First-principles data

Within GLLB-SC, Ge3Si3N8 in P-6 (uniaxial [0001] strain of +1%) is found to have a computed VBM–CBM gap of 5.03 eV.